First-principles data

perovskite CaTiO₃:K,Nb with 2 K_Ca and 2 Nb_Ti per 8 formula units, disorder modeled by one quasirandom supercell at zero stress by r²SCAN+rVV10 (remark: not checked against measurements; the perovskite cell's tilts and polarity may come from its cation order) => energy relative to 0.75 perovskite CaTiO3 + 0.25 perovskite KNbO3 112.2 meV per formula unit